First-principles data

ZrO2(-111) (monoclinic, hydroxylated, bridging OH at 4.5 nm⁻²), surface Zr atom (bonded to 6 O, and to O of the adsorbate; 1.6 Å below the adsorbate-free surface's top heavy atom) beside reacted MeSO3H (split into CH3O3S (on Zr) and H (on O)), surface coverage 0.75 nm⁻²; r2SCAN on r2SCAN+rVV10 geometries (remark: other products may be lower); Bader charge on Zr in the ground state: 2.66 e; q_Bader(Zr) with the core hole (hole charge included): 2.72 e